Simulation summary

Q: What does PET-OMat-S+D3(BJ) (machine-learned potential) give for gallium replacing magnesium (GaMg) (site 1 of 2) in HP-clinoenstatite magnesium metasilicate (on 1 of 12 sublattice sites)?
A: The substitutional energy is 2.50 eV.

Q: What does r²SCAN give for the ordered Zr0.5Ti0.5Fe(110) surface (space group P4/mmm) (film thickness 10.7 Å) (remark: doubtful)?
A: The vacuum work function is 4.25 eV.

Task: estimate the GGA-PBEsol result for a (100) film of ZrAuCu (about 8 Å thick, with Pt for the outermost Au) (remark: doubtful).
Answer: electronic density of states near the Fermi level (within about 0.2 eV) 0.828 states/eV per atom and largest atomic spin magnetic moment 0.262 Bohr magnetons

Q: What does GGA-PBEsol give for the TiMo3(010) surface (space group P21/m) (film thickness 6.6 Å)?
A: The electronic density of states near the Fermi level (within about 0.2 eV) is 1.049 states/eV per atom.

Task: estimate the DSH result for CaZrTi2O7 (space group C2).
Answer: calculated width of the largest electronic gap close to EF 7.123 eV and calculated energy gap between occupied and unoccupied states 7.123 eV

Task: estimate the GGA-PBEsol result for the PbTe2(001) surface (space group Pa-3) (film thickness 7.6 Å).
Answer: EA 3.59 eV

Task: estimate the rVV10 result for neutral antisite niobium on the tellurium sublattice (NbTe) (site 2 of 4) in NbW3Se4Te4 (space group Pm) (24-atom supercell).
Answer: electronic density of states near the Fermi level (within about 0.4 eV) 0.458 states/eV per atom

Q: What does r²SCAN give for the Mn2IrSi(110) surface (space group F-43m) (film thickness 4.1 Å)?
A: The surface energy per unit area is 1.19 J/m2.